Simulation summary

harmonic transition-state theory on optB88-vdW//rev-vdW-DF2 predicts that the surface reaction CH3C(O)O_ads → CH2C(O)O_ads + H_ads on Ir(111) with 9.7 × 10¹⁴ cm⁻² of preadsorbed O (in-plane cell area 1.03 nm²) (remark: the same calculation in rev-vdW-DF2 missed its lab check on clean surfaces' barriers; the layer rearranges into a higher form than its reference, and a lower one may exist; the barrier may be too high, as the path starts above the reactants' lowest state; the search may have missed a lower arrangement of the layer) has a log10 kf(200 °C) in s⁻¹ of -8.2, a log10 kf(300 °C) in s⁻¹ of -4.8, a log10 kf(400 °C) in s⁻¹ of -2.3 and a log10 of the reverse rate constant in s⁻¹ at 300 °C, per site at unit coverages of 8.0.